DFT results

Calculations on tetragonal HfO2:In,Ta (P42/nmc, 6.25% In and 6.25% Ta relative to all cations) (stress-free, Hf28In2Ta2O64 SQS supercell, one configuration) with LDA (remark: not checked against measurements; the tetragonal cell is distorted, and is tetragonal only on average) yield a mean electronic dielectric constant of 5.23. With LDA, we obtain for P42/nmc-phase ZrO2 whose cation sites are 3.12% Mg and whose O sites are 1.56% vacant, the vacancies compensating the dopant (-1% biaxial strain relative to the polar phase's (001) plane, lowest-energy orientation for this phase, one Zr31MgO63 SQS cell) (remark: not checked against measurements) a mean electronic dielectric constant of 5.49.